DFT results

zinc blende Ge0.5Si0.5, Mn-for-Si substitution (MnSi), neutral defect with 3 unpaired electrons, host modeled as ordered | PBEsol (remark: rough, as its electronic state depends on the k-points) | separation between the manganese atom and each of its 3 nearest germanium atoms 2.40 Å | stretching force constant between manganese and each of its 3 nearest germanium atoms 6.5 eV/Å² | Mn–Ge distance (4th nearest Ge atom) 2.42 Å | k_stretch(Mn–Ge) for the 4th nearest Ge 6.9 eV/Å²